formula, symmetry, system, method, remark, result
Mg3Zn9Al2, Immm, "(001) surface, 11.7 Å film", HSE12s, doubtful: it includes the strain energy of another functional's geometry, surface energy 0.8 J/m²
trigonal Ba₃YHf₂O₉, P3̄m1, "neutral V(Ba) (site 2 of 2), 30-site supercell", r2SCAN, -, density of states within about 0.4 eV of the Fermi level 0.859 states/eV per atom
LaInAl, Pnma, -, HSE06, -, bulk modulus 62 GPa
Ca2CdI6, P-31m, "sheet, 1 layer", HSE06+D3, -, ionization potential 7.4 eV
orthorhombic Sn₂Pb₂GeSTe₄, Imm2, -, PBEsol, -, formation energy -0.3 eV per atom
monoclinic Sc₃AlO₆, C2/m, "neutral V(O) (3-fold site), 40-atom supercell, referenced to the pure elements", r2SCAN, -, formation energy 6.7 eV
monoclinic SrBiO₂Br, P2₁/m, "(010) surface plane, film thickness 8.5 Å", TASK, -, ionization potential 5.8 eV
Ge2Si7C3, Cm, -, LDA, -, calculated band gap 0.0 eV
CaSn₂, -, "thin (101̄0)-oriented layer, thickness ~12 Å, Pb replacing the outermost Sn atoms", PBEsol, -, mean distance to the nearest neighbour 2.993 Å; height between the outermost atoms 11.16 Å; distance from a replaced site to the nearest atom of the rest of the film 2.913 Å
orthorhombic Cu₂HgSnS₄, Pmn2₁, "As(S) (site 3 of 3), 6.25% As substitution", vdW-DF3-opt1, -, calculated gap between filled and empty levels 0.000 eV
tetragonal CdZn₃Se₄, I4̄2m, -, PBEsol, -, volume 24 Å³ per atom
NbRu2NiAl2, Amm2, "(010) surface, 6.3 Å film", r2SCAN, -, calculated band gap 0.0 eV
trigonal ScAl₅N₆, P31m, "(101̄0) surface plane, film thickness 14.3 Å", r2SCAN+D3(BJ), -, ionization potential 6.1 eV
InGa3Al4As8, C2, -, HSE06, -, calculated widest gap near the Fermi level 1.664 eV; calculated gap between filled and empty levels 1.664 eV
orthorhombic PbCd₃Se₂S₂, Pmm2, -, PBEsol, -, volume 29 Å³ per atom
tetragonal Ca₂Pd₉Bi, P4/mmm, "Pt(Pd) (site 1 of 4), substituted fraction x = 1/18", r2SCAN+SOC, -, substitution energy 0.3 eV